First-principles data

Task: estimate the PBE result for α-PbSnF4 (space group P4/nmm) (remark: doubtful: it includes the strain energy of another functional's geometry).
Answer: E_form -2.26 eV per atom

Q: What does r²SCAN give for ordered Mg0.2Cd0.8S (space group No. 82)?
A: The E_form is -0.97 eV per atom.

Task: estimate the PET-MAD-S 1.6 (machine-learned potential) result for Nb2ZrSnS8 (space group No. 156) (remark: doubtful: it includes the strain energy of another functional's geometry).
Answer: E_form -1.14 eV per atom

Task: estimate the PBE+D4 result for ordered InP0.5Sb0.5 (space group No. 160) (remark: doubtful: it includes the strain energy of another functional's geometry).
Answer: E_form -0.05 eV per atom

Q: What does PBE+D3(BJ) give for SnZrHf2Se8 (space group No. 10)?
A: The E_form is -1.06 eV per atom.

Q: What does WC give for AgS4I (space group I41/a)?
A: The E_form is 0.18 eV per atom.

Task: estimate the PBEsol result for ZrWTaC3 (space group P3m1).
Answer: E_form -0.52 eV per atom

Q: What does PBEsol give for Ni3Pt3FeMn (space group No. 99)?
A: The E_form is -0.16 eV per atom.

Task: estimate the PBEsol result for BeInN (space group No. 64).
Answer: E_form -0.41 eV per atom

Q: What does MACE-MPA-0 (machine-learned potential) give for NbLaSr2O6 (space group No. 38)?
A: The E_form is -3.01 eV per atom.

Task: estimate the LDA result for NiCoRuSi6 (space group No. 156).
Answer: E_form -0.48 eV per atom

Task: estimate the PBE result for ordered Al0.5In0.5 (space group No. 227).
Answer: E_form 0.19 eV per atom

Q: What does PBEsol give for Ni2CoB3 (space group No. 63)?
A: The E_form is -0.36 eV per atom.

Task: estimate the PBE result for La2YAlO6 (space group P3m1).
Answer: E_form -3.05 eV per atom

Q: What does r2SCAN+rVV10 give for HfWO2 (space group P-6) (remark: doubtful: it includes the strain energy of another functional's geometry)?
A: The E_form is -1.65 eV per atom.

Q: What does PBE give for CoWGe2Si2 (space group No. 123) (remark: doubtful: it includes the strain energy of another functional's geometry)?
A: The E_form is -0.01 eV per atom.

Task: estimate the revPBE result for Mg3ZnO4 (space group Pm-3m) (remark: doubtful: it includes the strain energy of another functional's geometry).
Answer: E_form -2.18 eV per atom

Q: What does SCAN give for PbCsI2Br (space group No. 47) (starting from the P21/m structure) (remark: doubtful: it includes the strain energy of another functional's geometry)?
A: The E_form is -1.33 eV per atom.

Q: What does PBE give for cubic perovskite SrFeO3 (space group Pm-3m) (spins ferromagnetic)?
A: The E_form is -2.00 eV per atom.

Task: estimate the r²SCAN result for TaBa2ScO6 (space group No. 123) (P4/mmm ordered phase, 67% dissimilar pairs) (remark: doubtful: it includes the strain energy of another functional's geometry).
Answer: E_form -3.51 eV per atom

Q: What does PBEsol give for Li3Ag3SbAs (space group P3m1)?
A: The E_form is -0.31 eV per atom.

Q: What does r²SCAN give for K2NiF4-type ZrBa2O4 (remark: doubtful: it includes the strain energy of another functional's geometry)?
A: The E_form is -3.36 eV per atom.

Task: estimate the PBE result for Cu6Pt3Co3B5 (space group No. 189).
Answer: E_form 0.04 eV per atom

Q: What does PBEsol give for SiAl5 (space group No. 12)?
A: The E_form is 0.04 eV per atom.

Task: estimate the BLYP result for ZrCaP2 (space group No. 166).
Answer: E_form -1.39 eV per atom

Task: estimate the MACE-MPA-0 (machine-learned potential) result for Co3FeS8 (space group No. 148).
Answer: E_form -0.39 eV per atom

Q: What does MACE-MPA-0 (machine-learned potential) give for ordered In0.75Al0.125Ga0.125Te (space group No. 38)?
A: The E_form is -0.35 eV per atom.

Task: estimate the r²SCAN result for D023 Al3Ti.
Answer: E_form -0.45 eV per atom
In experiments on Al3Ti (γ, I4/mmm), the formation enthalpy is -142.3 kJ/mol.

Task: estimate the RPBE result for SnGaAu (space group No. 107) (remark: doubtful: it includes the strain energy of another functional's geometry).
Answer: E_form 0.00 eV per atom

Q: What does PBE give for CuScF4 (space group R-3m) (remark: doubtful: it includes the strain energy of another functional's geometry)?
A: The E_form is -2.77 eV per atom.

Q: What does LDA give for Au2BaSe2 (space group No. 139)?
A: The E_form is -0.70 eV per atom.

Task: estimate the MS2 result for SbO2 (space group No. 141) (remark: doubtful: it includes the strain energy of another functional's geometry).
Answer: E_form -1.32 eV per atom
As measured, Sb2O4 (phase not stated) has a formation enthalpy of -213 kcal/mol (298 K).